Computed values

1. BiLa2MgO6 (R-3, rhombohedral): DFT-PBEsol average DOS within approximately ±0.2 eV of the Fermi level 0.442 states/eV per atom
2. NbO6RuSr2 (I4/m, tetragonal), -0.75% biaxial strain in the (001) plane: PBEsol+D3(BJ)-ATM average DOS within approximately ±0.2 eV of the Fermi level 0.328 states/eV per atom, electron spin polarization in an energy window around E_F -72.79 %, maximum spin magnetic moment on a single atom 0.565 Bohr magnetons, strain-induced change in total energy 1.390 meV per atom, mean biaxial stress (tension positive) -2.545 GPa
3. MoTa2 (P-3m1, trigonal): DFT-PBE average DOS within approximately ±0.2 eV of the Fermi level 0.965 states/eV per atom, arithmetic mean of the Voigt and Reuss shear moduli 62.07 GPa, E_Hill 170.1 GPa, elastic stiffness c11 298.9 GPa, elastic stiffness c12 187.2 GPa, elastic stiffness c13 182.3 GPa
4. As2Ga2InN (P3m1, trigonal): DFT-r2SCAN average DOS within approximately ±0.2 eV of the Fermi level 0.124 states/eV per atom, arithmetic mean of the Voigt and Reuss shear moduli 14.83 GPa, E_Hill 41.81 GPa, elastic stiffness c11 86.94 GPa, elastic stiffness c12 82.06 GPa, elastic stiffness c13 48.00 GPa
5. ZrTiMoN3 (P3m1): DFT-PBE average DOS within approximately ±0.2 eV of the Fermi level 0.489 states/eV per atom
6. cubic NZr: PBEsol+SOC average DOS within approximately ±0.2 eV of the Fermi level 0.335 states/eV per atom, Fermi velocity averaged over the Fermi surface 10.06 10⁵ m/s
7. PtTe (R-3m): DFT-PBE average DOS within approximately ±0.2 eV of the Fermi level 0.488 states/eV per atom, Fermi velocity averaged over the Fermi surface 7.606 10⁵ m/s
8. HfNbGe4 (F222), +1.5% biaxial strain in the (001) plane: DFT-PBE average DOS within approximately ±0.2 eV of the Fermi level 0.327 states/eV per atom, strain-induced change in total energy 4.835 meV per atom, mean biaxial stress (tension positive) 3.142 GPa
9. NbReS2Se2 (R3m, rhombohedral), at 3 GPa: PBE+D3(BJ) average DOS within approximately ±0.2 eV of the Fermi level 0.505 states/eV per atom
10. CoFe3MnPd3 (P-4m2, tetragonal): DFT-PBE (remark: doubtful) average DOS within approximately ±0.2 eV of the Fermi level 0.660 states/eV per atom, electron spin polarization in an energy window around E_F -49.68 %, maximum spin magnetic moment on a single atom 3.760 Bohr magnetons
11. NW (P63/mmc, hexagonal), +1.5% biaxial strain in the (0001) plane: DFT-r2SCAN average DOS within approximately ±0.2 eV of the Fermi level 0.300 states/eV per atom, strain-induced change in total energy 10.95 meV per atom, mean biaxial stress (tension positive) 11.58 GPa
12. ordered Hf0.8Ti0.2N (R-3m, rhombohedral): DFT-PBE average DOS within approximately ±0.2 eV of the Fermi level 0.327 states/eV per atom